Calculated properties

Within r²SCAN, SrBiCuOSe2 (No. 11) is found to have a Bi NQCC (absolute value) of 410 MHz, a highest NQR transition frequency for Bi of 67.9 MHz, a V_zz(Cu) of -1.87 ×10²¹ V/m², an EFG asymmetry parameter η at the Cu site of 0.78, a Cu NQCC (absolute value) of 9.96 MHz and a highest NQR transition frequency for Cu of 5.46 MHz.

MgHf2ZrRh4 (No. 166) was studied in r²SCAN, where its Hf NQCC (absolute value) equals 67.3 MHz, its highest NQR transition frequency for Hf equals 14.4 MHz, its V_zz(Zr) equals -0.11 ×10²¹ V/m², its EFG asymmetry parameter η at the Zr site equals 0.00, its Zr NQCC (absolute value) equals 0.462 MHz and its highest NQR transition frequency for Zr equals 0.139 MHz.

MgInNpCl6 (No. 163) was studied in r2SCAN+U, where its In NQCC (absolute value) equals 14.0 MHz, its highest NQR transition frequency for In equals 2.34 MHz, its V_zz(Cl) equals -4.47 ×10²¹ V/m², its EFG asymmetry parameter η at the Cl site equals 0.38, its Cl NQCC (absolute value) equals 8.83 MHz and its highest NQR transition frequency for Cl equals 4.52 MHz.

La3FeIn3Ge2 (No. 189) was studied in r²SCAN, where its Ge NQCC (absolute value) equals 54.5 MHz and its highest NQR transition frequency for Ge equals 9.09 MHz.

Within r2SCAN+U, Na2CaMnAl2(PO4)2(OH)2F4 (No. 2) is found to have a Ca NQCC (absolute value) of 2.08 MHz, a highest NQR transition frequency for Ca of 0.409 MHz, a V_zz(Mn) of -3.29 ×10²¹ V/m², an EFG asymmetry parameter η at the Mn site of 0.38, a Mn NQCC (absolute value) of 26.2 MHz and a highest NQR transition frequency for Mn of 7.66 MHz.

Within r²SCAN, Zn3InGa3 (P63/mmc) is found to have an In NQCC (absolute value) of 87.0 MHz, a highest NQR transition frequency for In of 14.5 MHz, a V_zz(Ga) of -4.68 ×10²¹ V/m², an EFG asymmetry parameter η at the Ga site of 0.72, a Ga NQCC (absolute value) of 19.4 MHz and a highest NQR transition frequency for Ga of 10.5 MHz.

Rb2BeHfSe4 (No. 70) was studied in r2SCAN+rVV10, where its Be NQCC (absolute value) equals 0.112 MHz, its highest NQR transition frequency for Be equals 0.056 MHz, its V_zz(Hf) equals -12.4 ×10²¹ V/m², its EFG asymmetry parameter η at the Hf site equals 0.46, its Hf NQCC (absolute value) equals 1010 MHz and its highest NQR transition frequency for Hf equals 212 MHz.

Ca2Cu4ZnGa3 (No. 115) was studied in r²SCAN, where its Zn NQCC (absolute value) equals 6.31 MHz and its highest NQR transition frequency for Zn equals 1.89 MHz.

MgMn5Cr(PO4)6 (No. 1) was studied in r2SCAN+U, where its Cr NQCC (absolute value) equals 21.5 MHz and its highest NQR transition frequency for Cr equals 12.0 MHz.

Within r²SCAN, Sc2MgIn2 (No. 127) is found to have a Mg NQCC (absolute value) of 3.86 MHz, a highest NQR transition frequency for Mg of 1.16 MHz, a V_zz(In) of -5.62 ×10²¹ V/m², an EFG asymmetry parameter η at the In site of 0.55, an In NQCC (absolute value) of 105 MHz and a highest NQR transition frequency for In of 17.0 MHz.

Within r²SCAN, La2CuAl3 (No. 194) is found to have a Cu NQCC (absolute value) of 2.09 MHz, a highest NQR transition frequency for Cu of 1.04 MHz, a V_zz(Al) of 1.51 ×10²¹ V/m², an EFG asymmetry parameter η at the Al site of 0.00, an Al NQCC (absolute value) of 5.34 MHz and a highest NQR transition frequency for Al of 1.60 MHz.

MnAuZn2 (No. 139) was studied in r²SCAN, where its Zn NQCC (absolute value) equals 0.600 MHz and its highest NQR transition frequency for Zn equals 0.180 MHz.

MnPdAs (Pnma) was studied in r²SCAN, where its As NQCC (absolute value) equals 22.3 MHz and its highest NQR transition frequency for As equals 11.4 MHz.

Within r²SCAN, Ba2Cu3VS6 (No. 15) is found to have a V NQCC (absolute value) of 2.43 MHz and a highest NQR transition frequency for V of 0.519 MHz.

Within r2SCAN+U, ScGa2MoO6 (No. 15) is found to have a Ga NQCC (absolute value) of 14.4 MHz, a highest NQR transition frequency for Ga of 7.71 MHz, a V_zz(Mo) of -4.27 ×10²¹ V/m², an EFG asymmetry parameter η at the Mo site of 0.34, a Mo NQCC (absolute value) of 2.27 MHz and a highest NQR transition frequency for Mo of 0.666 MHz.

Ag3S2Br2 (No. 12) was studied in r²SCAN, where its Br NQCC (absolute value) equals 53.2 MHz and its highest NQR transition frequency for Br equals 26.7 MHz.